{"formula": "4H-silicon carbide", "case": "chlorine-vacancy pair (Cl_C–V_Si), 4H polytype, charge 0, spin 1/2, on the hexagonal site of C and the quasi-cubic site of Si, about C1 symmetry, nucleus: C with 3 Si at 1.83 to 1.84 Å, with the most spin", "xc": "hybrid DFT (HSE06)", "smallest-magnitude principal value of the ¹³C hyperfine tensor [MHz]": 43.1, "intermediate-magnitude principal value of the ¹³C hyperfine tensor [MHz]": 43.4, "¹³C hyperfine tensor eigenvalue with the largest absolute value [MHz]": 211, "core polarisation term of the ¹³C isotropic HFCC [MHz]": -64.2}
{"formula": "cubic carbon (C)", "sg": "Fd3̄m", "case": "carbon-carbon pair (Cᵢ–Cᵢ), charge +1, spin 1/2, about C2h symmetry, nucleus: C with 4 C at 1.41 to 1.56 Å, 3.25 Å from the atom with the most spin, mean of 2 alike", "xc": "hybrid DFT (HSE06)", "smallest-magnitude principal value of the ¹³C hyperfine tensor [MHz]": 12.2, "intermediate-magnitude principal value of the ¹³C hyperfine tensor [MHz]": 12.3, "¹³C hyperfine tensor eigenvalue with the largest absolute value [MHz]": 20.7, "core polarisation term of the ¹³C isotropic HFCC [MHz]": -2.51}